According to r2SCAN shifted to the HSE06 gap with spin–orbit coupling, BaHfTe3 (space group Pnma) has a calculated offset of the absorption onset above the band gap of 0.04 eV, a direct absorption onset at α = 10 μm⁻¹ of 1.75 eV, a direct absorption coefficient at 589 nm of 21 per μm and a η<sub>max</sub> of an ideal 0.5 μm thick solar cell (direct transitions only) of 3.0 %.